## missing O atom with H added, near the boundary of amorphous HfO2 on amorphous In2O3, a-In2O3 side of interface 1, d = 6.5 Å
HSE06 results
remark: one site in one model; shallow levels aren't counted; the passivant doesn't stay bonded at the defect; a nearby site is lower; a lower state of another sort isn't counted; its depth differs with its charge
stable charge across the gap of amorphous In2O3: 3 e